Computed values

When TiMo3Se6Te2 (Imm2) (at 2 GPa) is calculated with r²SCAN+D3(BJ), the average DOS within approximately ±0.4 eV of the Fermi level is 0.402 states/eV per atom.